Crystal & Space group & Functional & Result \\
\hline
orthorhombic V4WRu3 & No. 47 & r2SCAN & abs(m_spin) on W (SOC) 0.15 μ_B; net spin moment μS from a spin-orbit calculation 1.31 μB per formula unit \\
orthorhombic InI (indium(I) iodide) & No. 63 & r²SCAN+rVV10 & first-order pressure coefficient of the electronic gap -273 meV/GPa; theoretical volume deformation potential of the band gap aV 5.21 eV; theoretical aV (lowest direct gap) 3.40 eV; bulk modulus of elasticity 19.0 GPa \\
monoclinic Ti2Cr4Al3C3 & No. 15 & r2SCAN & relative change in magnetic moment per unit volumetric strain, (dM/M)/(dV/V) 2.48; bulk modulus of elasticity 156 GPa \\
tetragonal MnPt4CuGa2 & No. 123 & r2SCAN & number of 3d electrons per manganese atom in filled states 5.5; mean energy of the filled manganese 3d states measured from the Fermi level -3.30 eV; number of 5d electrons per platinum atom in filled states 9.1; mean energy of the filled platinum 5d states measured from the Fermi level -3.69 eV; number of 3d electrons per copper atom in filled states 9.7; mean energy of the filled copper 3d states measured from the Fermi level -2.58 eV \\
tetragonal La2MgPd3Ge4 & No. 115 & r2SCAN & average volume per atom 20.1 Å³/atom \\
orthorhombic Am2SnS5 & No. 55 & r2SCAN & DOS at EF with SOC 0.88 per eV per atom \\
Mg4Te3S & Pmn21 & r²SCAN+rVV10 & me* (DOS) 0.22 m0; NC (300 K) 2.7e+18 cm⁻³; gap to the next-higher conduction band 0.45 eV; hole mass 1.2 m0; valence-band density-of-states effective mass 2.6 m0; effective density of states at the valence band edge at 300 K 1e+20 cm⁻³ \\
orthorhombic MgInAlS4 & No. 74 & r2SCAN & distance between the nearest aluminum and sulfur atoms 2.27 Å; distance between the nearest magnesium and sulfur atoms 2.57 Å; distance between the nearest indium and sulfur atoms 2.60 Å \\
Bi2SbAs3 & Pmmn & r²SCAN+rVV10 & mean Bi Bader volume 26.3 Å³; mean Sb Bader volume 25.0 Å³; mean As Bader volume 26.1 Å³ \\
monoclinic NaH3 & No. 12 & HSE06 & theoretical band gap Eg 3.94 eV \\
triclinic C16H14FeN6S4 & No. 2 & r²SCAN+rVV10 & number of 1s electrons per hydrogen atom in filled states 0.6; DOS-weighted average of E − E_VBM over occupied H 1s states -7.70 eV; number of 3p electrons per sulfur atom in filled states 4.3; DOS-weighted average of E − E_VBM over occupied S 3p states -3.70 eV \\
orthorhombic CsSmMnSe3 & No. 63 & r²SCAN+rVV10 & elastic constant C44 8.4 GPa; elastic constant C55 24.0 GPa; elastic constant C66 16.9 GPa \\